Within MACE-MPA-0 (machine-learned potential), MgZn3S2Se2 [R3m] (-1% uniaxial strain along [0001]) is found to have an energy relative to the unstrained cell of 0.669 meV/atom and a uniaxial stress, positive in tension of -0.936 GPa.
Within TPSSh, monoclinic Br$_2$CoF$_2$K$_2$ [C2/m, no. 12] (+2% (001) biaxial strain) is found to have a magnetic moment of 0.43 μB/atom.
Within DFT (PBEsol), rhombohedral Br$_6$K$_3$Lu [R3, no. 146] (remark: doubtful) is found to have a hole mass (harmonic mean over directions) of 1.278 m_e.
Within MACE-MPA-0 (machine-learned potential), cubic NiTi$_2$W [Fm$\bar{3}$m, no. 225] is found to have a bulk modulus of 178 GPa.